DFT results

| formula | space group | system | theory | remark | result |
|---|---|---|---|---|---|
| CH<sub>3</sub>OH(a) → CH<sub>2</sub>OH(a) + H(a) on the Pt(111) facet | - | - | optB88-vdW//rev-vdW-DF2 | the same calculation in rev-vdW-DF2 missed its lab check | E<sub>a</sub> from the adsorbed reactant 0.73 eV; transition-state energy referenced to the vapour-phase reactant 0.13 eV |
| neutral W atom interacting with a neutral Au atom in vacuum | - | lowest-lying state found, classical elastic scattering, repulsive part of the interaction, vs. relative kinetic energy | scalar-relativistic Hartree-Fock | not checked against measurements | cross section for momentum transfer at an energy of 100 eV 5.57 Å²; cross section for momentum transfer at an energy of 300 eV 3.69 Å²; cross section for momentum transfer at an energy of 1000 eV 2.22 Å²; cross section for momentum transfer at an energy of 3000 eV 1.31 Å² |
| one Nb adatom on pristine θ-TaN(0001) with Ta termination | - | - | rev-vdW-DF2 | - | nearest-neighbor Ta distance at the saddle point of the minimum-barrier hop 2.60 Å; height above the topmost atom of the clean surface at the saddle point of the lowest-barrier hop 2.07 Å; Bader charge in the transition state (TS) of the easiest hop 0.04 e; unsigned Hirshfeld spin moment of the adatom in the transition state for the easiest hop 1.21 Bohr magnetons |
| beta-silicon nitride | P6<sub>3</sub>/m, no. 176 | B–B complex (B<sub>Si</sub>–B<sub>Si</sub>), lowest-energy configuration for each charge state | DD-r2SCAN | the pair may not be bound; not checked against measurements | Ω<sub>rel</sub> for q = -2 with E<sub>F</sub> at the valence-band maximum -13.1 Å3; charge-state -2 relaxation volume, Fermi level pinned to the conduction band edge -17.6 Å3; dE_f/dε_∥ ((001) biaxial strain, tension positive, charge state -2, E<sub>F</sub> = E<sub>VBM</sub>) 357 meV/%; dE_f/dε for uniaxial stress ∥ [100] (ε > 0 in tension, q = -2, E<sub>F</sub> = E<sub>VBM</sub>, min. over orientations) 96 meV/%; max. dE_f/dε over orientations (uniaxial stress ∥ [100], tensile ε > 0, q = -2, E<sub>F</sub> = E<sub>VBM</sub>) 112 meV/% |
| excess hydrogen atom in a-WN | - | before zero-point correction, for one supercell, atom in its lowest-energy position 1.03 Å, 2.33 Å and 2.40 Å from three nearby N atoms | PBEsol on rescaled r2SCAN geometries | not checked against measurements; a learned potential made the glass | lowest site solution energy per atom referenced to gaseous H<sub>2</sub> -0.45 eV |
| gas-phase reaction SiH2(NMe2)2 → SiH(NMe2) + HNMe2 | - | - | PBE0-D3(BJ) | not checked against measurements | ΔH(298 K) of reaction 211.9 kJ mol⁻¹; ΔS of reaction at T = 298 K and p = 1 bar 166 J/(mol K) |
| amorphous silicon oxycarbide with 9% C and no H (modelled as Si42C10O64) | - | reaction Si-C + H2 → Si-H + H-C of one molecule with one Si-C bond, at one 1.89 Å bond picked as typical, with the attacked Si bonded to 3 O and 1 C, and the leaving C to 4 Si at angles of 107°, 114° and 117° to the bond, at the transition state | r2SCAN+rVV10 | the glass is a bond-switching model; other bonds change too | Bader charge on Si at the site of attack 3.16 e; leaving C Bader charge -2.44 e; Bader charge on the attacking H atom of the molecule -0.48 e; Bader charge on the transferred H atom 0.11 e |
| hydroxylated α-quartz SiO<sub>2</sub>(0001) with 9.7 geminal silanols per nm² | - | etch step (*O)2Si(OH)2 + HF(g) + NH3(g) → (*O)SiF(OH)2 + *OH + NH3(g) (HF breaking the Si-O back bond, with NH3 as the proton's relay), 1.44 nm² surface cell | RPBE//r2SCAN+rVV10 | r2SCAN+rVV10 missed its lab check on barriers; a better way to the gas may need less; a lower path may exist | overall activation energy with desorption included, taken as the largest climb from any state to a later one 2.01 eV |
| Ti(NMe2)4 adsorbed on bare Si(100), with buckled dimers (p(2×2)) | - | adsorbed as the whole molecule, 0.85 per square nanometre | r2SCAN+rVV10 | this method missed its lab check; partly dissociated, with a bond stretched by over 18% | E<sub>slab</sub>+ads − E<sub>slab</sub> − E<sub>ads</sub>,free -3.58 eV |
| neutral Na atom interacting with a neutral Mn atom in vacuum | - | most stable electronic state found, E = 0 for the dissociated atoms | scalar-relativistic LDA | not checked against measurements | interatomic potential at 1.6 Å 4.389 eV; interatomic potential at 1.8 Å 2.023 eV; interatomic potential at 2 Å 0.794 eV; interatomic potential at 2.2 Å 0.134 eV; interatomic potential at 2.4 Å -0.269 eV; interatomic potential at 2.6 Å -0.306 eV |
| wurtzite-phase ZnO(0001) hydroxylated to a coverage of 5.6 bridge-bonded OH per nm² | - | tetrakis(dimethylamido)hafnium adsorbed, 1.08 nm² supercell | rev-vdW-DF2//r2SCAN+rVV10 | not checked against measurements; includes a rearrangement of the surface; the polar slab has an unscreened field | non-dissociative adsorption energy (negative if bound) -2.85 eV |
| Mo3Al | Pm-3n | interstitial Cl, most stable site, Cl next to 3 Mo and 2 Al | r²SCAN | - | Cl vibrational energy ħω (lowest of three modes, frozen host lattice) 24 meV; second-lowest of the three local vibrational mode energies of Cl (host atoms fixed) 55 meV; ħω_max of the three Cl modes (fixed host) 55 meV |
| HfO<sub>2</sub>(-111) (monoclinic, hydroxylated, 2.3 terminal OH nm⁻² + 2.3 bridging OH nm⁻²) | - | surface Hf atom (bonded to 7 O; 1.8 Å below the adsorbate-free surface's top heavy atom) beside intact adsorbed Hf(OMe)4, adsorbate coverage of 0.76 per nm² | HSE06 ΔSCF on r2SCAN+rVV10 geometries | its lab check passed, but had no case like this; a bond of the surface opens; less sure for a transition metal in a compound | Hf 4f7/2 relative binding energy (substrate line set to zero) 0.03 eV |
| amorphous InGaZnO_x (In/Ga/Zn molar ratio 1/2/1) | - | O atom (bonded to 1 In, 1 Ga and 1 Zn; 3.70 Å from the defect) at interstitial H (charge -1; as a hydroxyl; nearest metals Ga at 2.5 Å, Ga at 2.6 Å, Ga at 2.6 Å, In at 2.7 Å and Ga at 3.4 Å) | HSE06 on r2SCAN geometries | such values missed their lab check; a learned potential made the glass; metals trap two of the electrons, and in HSE06 such forms are almost never as stable as charge +1; includes a lasting rearrangement of the glass | C_Q(¹⁷O) 6.63 MHz |
| the reaction IrCl(CO)2* → Ir(CO)2* + Cl* on Ir(111) | - | - | optB88-vdW//rev-vdW-DF2 | the same calculation in rev-vdW-DF2 missed its lab check | E<sub>a</sub> from the adsorbed reactant 0.31 eV |
| reaction of [Si(C<sub>2</sub>H<sub>3</sub>O<sub>2</sub>)<sub>2</sub>(OH)<sub>2</sub>] with H<sub>2</sub>O in water to give [Si(C<sub>2</sub>H<sub>3</sub>O<sub>2</sub>)<sub>2</sub>(OH)<sub>3</sub>]⁻ and H⁺ | - | ligand, in any protonation state: acetate | ωB97M-V/SMD//B3LYP-D4 with no outer waters and a literature proton hydration energy | this method missed its lab check; the method's mean absolute error on like measurements is 4.1 log units | acid dissociation exponent at 25 °C 1.9; standard reaction Gibbs energy at 25 °C 10.8 kJ mol⁻¹ |
| wz-GaN with a cation-site Sc concentration of 25% | - | (0001)-oriented film at -1% biaxial strain, single Ga<sub>36</sub>Sc<sub>12</sub>N<sub>48</sub> special quasirandom structure | r2SCAN+rVV10 | not checked against measurements | κ<sub>⊥</sub> (static, perpendicular to c, fixed strain) 10.19; static dielectric constant along c at fixed strain 12.04 |
| amorphous InGaZnO_x (In/Ga/Zn molar ratio 5/1/3) | - | O atom (bonded to 2 In, 1 Ga and 1 Zn; 3.86 Å from the defect) at an O vacancy (charge +2; the missing O was bonded to 4 In; nearest metals In at 2.2 Å, In at 2.4 Å, In at 2.4 Å, In at 2.4 Å and Zn at 3.6 Å) | LAK on r2SCAN geometries | such values missed their lab check; a learned potential made the glass | C_Q(¹⁷O) -2.45 MHz |
| V<sub>3</sub>B<sub>2</sub> | P4/mbm, no. 127 | r2SCAN-optimized geometry | HSE06 + Boltzmann transport with a constant mean free path | the same calculation in r2SCAN missed its lab check | apparent carrier concentration from the magnitude of the mean Hall coefficient at 295 K 2.05 ×10²² cm⁻³; 295 K Hall mobility per nm of MFP 2.00 cm² V⁻¹ s⁻¹ |
| low-density a-InGaZnO<sub>4</sub> (ρ = 4.75 g/cm³) | - | In atom (with a share of the trapped electrons; neighbours O at 2.21, 2.24 and 2.26 Å; nearest metal Zn at 2.76 Å; 3.15 Å from the defect) at interstitial H (charge -1; as a hydroxyl; nearest metals In at 2.6 Å, Zn at 2.7 Å, In at 2.7 Å, Ga at 3.0 Å and Ga at 3.1 Å) | LAK on r2SCAN geometries | such values missed their lab check, which had only other elements; a learned potential made the glass; metals trap two of the electrons, and in HSE06 such forms are almost never as stable as charge +1 | ¹¹⁵In nuclear quadrupole coupling constant (C_Q) -372 MHz; η (EFG) 0.77 |
| Nb-doped monoclinic ZrO<sub>2</sub> (P21/c) with 12.5% of cation sites doped and charge-compensating cation vacancies on 3.12% of cation sites | - | unstressed, disorder represented by a single Zr<sub>27</sub>Nb<sub>4</sub>O<sub>64</sub> quasirandom cell | r2SCAN+rVV10 | not checked against measurements | min(a<sub>pc</sub>, b<sub>pc</sub>, c<sub>pc</sub>) 5.103 Å; intermediate pseudocubic lattice constant 5.219 Å; longest pseudocubic axis 5.261 Å |
| Sn(NMe2)4 adsorbed on bare Co(0001) | - | coverage 0.68 per nm², reacted: split into SnC6H18N3 (on Co) and C2H6N (on Co), 1 Sn-N bond opened | rev-vdW-DF2 | the same calculation in r2SCAN+rVV10 missed its lab check; other products may be lower | E<sub>ads</sub> for reactive adsorption from the gas phase (negative if exothermic) -3.59 eV |
| HfF<sub>4</sub>/W(110), clean surface | - | adsorbed as the whole molecule, 0.88 per square nanometre | rev-vdW-DF2 | the same calculation in r2SCAN+rVV10 missed its lab check | E<sub>slab</sub>+ads − E<sub>slab</sub> − E<sub>ads</sub>,free -1.68 eV |
| clean Si(001)-2×1 | - | reaction H2O(g) → OH* + H* (dissociative adsorption; OH goes to the Si atom and H to the Ge atom) at the two atoms of one dimer (bare Si and bare Ge), 2.36 nm² cell | transition-state theory on RPBE//r2SCAN+rVV10 | r2SCAN+rVV10 missed its lab check on barriers | common logarithm of the rate constant in s⁻¹ for the adsorbed reactant to cross the barrier at 800 °C 10.4 |
| Y in place of Hf at the head-to-tail 90° domain wall on (011) in polar orthorhombic (Pca21) HfO2 | - | a twin that exchanges b and c, by the operation (a,c,b), charge -1, defect at (0.5, 0.5, 0) of the non-polar parent's cell, one defect per 74 Å² of wall, wall moving with oxygen staying in its cation tetrahedron | r2SCAN+rVV10 | not checked against measurements; the periodic cell distorts the wall's potential step; the wall slides freely from some places; uncorrected for its images' field, which can attract the wall | overall energy barrier for the domain wall to pass the defect, easier direction 0.175 eV; overall barrier to wall passage through the defect, higher-barrier direction 0.197 eV |
| alpha-aluminium oxide | R-3c, no. 167 | Ga–F complex (Ga<sub>Al</sub>–F<sub>O</sub>), charge state -1 | r²SCAN | such values missed their lab check | initial-state chemical shift of the oxygen 1s binding energy, referenced to the perfect lattice, for the atom with the higher value of 2 distinct kinds lying 3.2 Å from the centre of the defect -0.31 eV; initial-state shift in O 1s core-electron binding energy (ΔCEBE) from its perfect-crystal value, for a single atom 3.3 Å from the defect center -0.91 eV; initial-state shift in O 1s core-electron binding energy (ΔCEBE) from its perfect-crystal value, for a single atom 3.4 Å from the defect center -0.29 eV; initial-state shift in O 1s core-electron binding energy (ΔCEBE) from its perfect-crystal value, for a single atom 5.1 Å from the defect center -0.70 eV |
| Rh growth on Rh(111) by thermal ALD, half-cycle A: RhCl3, half-cycle B: (CH3)2NNH2 | - | doses: 10 Pa for 2 s then 100 Pa for 10 s, with 5 s purges | a mean-field microkinetic model on optB88-vdW//rev-vdW-DF2 (worse than guessing on published processes) | this model missed its lab check; unlimited, CVD-like growth from an endless supply of gas, with solid C favoured | net number of Rh atoms deposited per unit area per cycle at 300 °C 3.6 atoms/nm²; net number of Rh atoms deposited per unit area per cycle at 400 °C 50 atoms/nm² |
| tetragonal ZrO<sub>2</sub>:La,Nb (P42/nmc, 3.12% La and 3.12% Nb relative to all cations) | - | unstressed, disorder represented by a single Zr<sub>30</sub>LaNbO<sub>64</sub> quasirandom cell | HSE06 on r2SCAN+rVV10 geometries | the same calculation in r2SCAN+rVV10 missed its lab check | energy above the polar orthorhombic phase (Pca2_1) 23.3 meV per formula unit |
| N-vacancy defect near the interface between Si<sub>3</sub>N<sub>4</sub> and Si(001) | - | depth 0.3 Å in a-Si<sub>3</sub>N<sub>4</sub> from interface 1, site with 3 Si bonds, Fermi level at the Si valence-band maximum, referenced to N<sub>2</sub> molecules | HISS | one site in one model; the defect moves or rebonds away from this site; not checked against measurements | formation energy of the -1 charge state 4.15 eV |
| bare rutile TiO2(110) | - | - | r2SCAN+rVV10 | a thin slab's edges, which may be those of its other face | absolute CBM position (vacuum level at 0) -5.30 eV |
| Ru (0001), bare | - | reaction Ru(EtCp)2 → C14H17Ru* + H* (by C-H scission; Ru(EtCp)2 = bis(ethylcyclopentadienyl)ruthenium) at a full inhibitor layer of trimethylamine (bound by NMe3 → C3H8N* + ½ H2; 3.2 per nm²), less one molecule per cell,, 1.57 nm² surface unit cell, gas-phase pressure of 10 Pa | transition-state theory on optB88-vdW//r2SCAN+rVV10 | not checked against measurements; with estimated vibrations | Arrhenius activation energy of the reaction from the adsorbed state at 250 °C 0.28 eV; common logarithm of the forward reaction rate coefficient (per second, from the adsorbed state) at 250 °C 10.1; log k<sub>b</sub> (base 10, backward reaction, s⁻¹) at 250 °C 8.0; log10 of the reaction probability at 250 °C 0.0 |
| Ni<sub>2</sub>Si (dinickel silicide) | Pnma, no. 62 | - | RPBE + Boltzmann transport | the same calculation in r2SCAN missed its lab check | phonon-limited electrical resistivity along a at 295 K 20.0 micro-ohm cm; electron-phonon resistivity at 295 K along [010] 19.7 micro-ohm cm; ρ<sub>ph</sub> along the c axis at 295 K 23.5 micro-ohm cm; directionally averaged electron-phonon resistivity at 295 K 20.9 micro-ohm cm |